bare (110) face of tungsten, reaction MoO2(acac)2 → C10H13MoO6* + H* (by C-H scission; MoO2(acac)2 = bis(acetylacetonato)dioxomolybdenum) at a full inhibitor layer of aniline (bound by aniline → C6H6N* + ½ H2; 2.7 per nm²), less one molecule per cell,, 1.48 nm² cell, gas at 10 Pa by transition-state theory on optB88-vdW//r2SCAN+rVV10 (remark: not checked against measurements; assumes that the H is carried off; with estimated vibrations) → log10 of the net rate per site in s⁻¹, ignoring competing reactions (150 °C) 0.8, log10 of the net rate per site in s⁻¹, ignoring competing reactions (250 °C) 3.1, log10 of the net rate per site in s⁻¹, ignoring competing reactions (350 °C) 4.0
TiN(100) (clean surface), reaction Ru(tmm)(CO)3 → Ru(tmm)(CO)2* + CO* (Ru(tmm)(CO)3 = tricarbonyl(trimethylenemethane)ruthenium) at a full inhibitor layer of dichlorodimethylsilane (bound by SiMe2Cl2 → SiC2H6Cl* + Cl*; 1.7 per nm²), less one molecule per cell,, 1.78 nm² cell by optB88-vdW//r2SCAN+rVV10 (remark: not checked against measurements; from a constrained structure, not a true saddle) → transition-state energy (relative to the separated reactants) -0.17 eV, shift of the transition-state energy by the inhibitor (inhibited less uninhibited surface, each at its best site) 0.40 eV
bare (110) face of molybdenum, reaction C2H5S* → C2H5* + S* at a full inhibitor layer of diethyl sulfide (bound by Et2S → C2H5S* + C2H5*; 2.6 per nm²), 1.54 nm² cell by transition-state theory on optB88-vdW//r2SCAN+rVV10 (remark: r2SCAN+rVV10 missed its lab check on layers' densities and losses; other bonds change too; the products may lie far above their lowest places; the reference surface relaxed to a lower form; with estimated vibrations) → log10 of the reverse rate constant in s⁻¹ (250 °C) 3.5
bare WC(0001), ending in W, bis(cyclopentadienyl)ruthenium adsorbed, 0.88 nm² cell by RPBE//r2SCAN+rVV10 (remark: not checked against measurements; a lower, reacted state exists; the adsorbed molecule has a nearly broken bond) → molecular adsorption energy (negative if bound) 0.33 eV